Calculated properties

Compound  Space group  Theory  Remark  Energy of mixing from V3W5 and V3Cr5 in the Im-3m structure [meV/atom]
V3Cr3W2  R-3m  mBEEF  doubtful: it includes the strain energy of another functional's geometry  37.18
V3Cr2W3  Fmmm  mBEEF  doubtful: it includes the strain energy of another functional's geometry  49.34
V3Cr4W  Im-3m  RPA@r2SCAN  -  10.32